First-principles data

| formula | symmetry | system | theory | result |
|---|---|---|---|---|
| C<sub>3</sub>Ge<sub>4</sub>Si<sub>5</sub> | P3m1 | - | r2SCAN+D3(BJ) | average volume per atom 16.8 A^3/atom |
| Nb<sub>4</sub>Se<sub>8</sub>V | P6<sub>3</sub>/mmc | at 4 GPa | DFT-r2SCAN | D(E) averaged from about 0.4 eV below to about 0.4 eV above E<sub>F</sub> 0.334 states/eV per atom; spin polarisation of the electronic states near the Fermi level 15.55 %; largest local spin magnetic moment μ<sub>spin</sub> 1.792 μB |